{"formula": "triclinic C17H15NO2", "sg": "P-1, no. 2", "xc": "r²SCAN+rVV10", "C 2p electron count per atom (filled states)": 2.8, "DOS-weighted average of E − E_VBM over occupied C 2p states [eV]": -5.02, "H 1s electron count per atom (filled states)": 0.7, "DOS-weighted average of E − E_VBM over occupied H 1s states [eV]": -5.72, "O 2p electron count per atom (filled states)": 4.4, "DOS-weighted average of E − E_VBM over occupied O 2p states [eV]": -3.96}
{"formula": "tetragonal Fr5CuO2Se", "sg": "P4/mmm, no. 123", "xc": "r²SCAN+rVV10", "conduction-band effective mass [mₑ]": 0.46}
{"formula": "tetragonal Ca2PtBi", "sg": "P4/mmm, no. 123", "xc": "r²SCAN+rVV10", "bare intraband plasma frequency ħω_p [eV]": 6.33, "lowest principal unscreened plasma frequency [eV]": 3.25, "lowest plasmon frequency [eV]": 11.44, "Q_LSP (−ε′/ε″) at 633 nm": 0.45, "αs (opaque sample) [%]": 30, "visible light transmission (VLT) through a 10 nm film [%]": 38}
{"formula": "orthorhombic YbPtAl", "sg": "Pnma, no. 62", "xc": "r2SCAN", "calculated electronic band gap Eg with SOC included [eV]": 0.00}
{"formula": "triclinic La7Nb3W4O30", "sg": "P-1, no. 2", "xc": "r²SCAN shifted to the HSE06 gap", "refractive index at 589 nm for light polarized at 18° to b": 2.17, "refractive index at 45° from [001] at a wavelength of 589 nm": 2.18, "n (E ∥ a, λ = 589 nm)": 2.32}
{"formula": "monoclinic SrZnSi", "sg": "C2/m, no. 12", "xc": "HSE06", "calculated band gap [eV]": 0.00}
{"formula": "orthorhombic Ti3NbIr2", "sg": "Cmmm, no. 65", "xc": "r2SCAN", "formation enthalpy [eV atom⁻¹]": -0.74}
{"formula": "tetragonal La2Cu3InGa4", "sg": "P-4m2, no. 115", "xc": "r2SCAN", "optical reflectivity R at 450 nm [%]": 51, "optical reflectivity R at 550 nm [%]": 51, "optical reflectivity R at 633 nm [%]": 55, "optical reflectivity R at 650 nm [%]": 55}
{"formula": "LaAuAs2", "sg": "P4/nmm", "xc": "r2SCAN", "DOS at EF with SOC [per eV per atom]": 0.24}
{"formula": "cubic Au4Bi3Sb", "sg": "Pm-3m, no. 221", "xc": "r²SCAN+rVV10", "intraband plasma frequency [eV]": 9.07, "RMS Fermi velocity [×10⁵ m/s]": 12.9, "ρ0λ product [×10⁻¹⁶ Ω m²]": 8.04}
{"formula": "C38H20N4O2", "sg": "P-1", "xc": "r²SCAN+rVV10 shifted to the HSE06 gap", "refractive index at 46° from [001] at a wavelength of 589 nm": 0.83, "refractive index at 589 nm in a direction 18° from the a axis": 1.37, "refractive index at 589 nm for light polarized at 25° to b": 2.48}
{"formula": "triclinic CoAuF6", "sg": "P-1, no. 2", "xc": "r²SCAN+U+rVV10", "44 component of the elastic stiffness tensor in Voigt notation [GPa]": 21.4, "55 component of the elastic stiffness tensor in Voigt notation [GPa]": 36.0, "66 component of the elastic stiffness tensor in Voigt notation [GPa]": 18.7, "14 component of the elastic stiffness tensor in Voigt notation [GPa]": -15.2, "15 component of the elastic stiffness tensor in Voigt notation [GPa]": 7.7, "16 component of the elastic stiffness tensor in Voigt notation [GPa]": 5.1}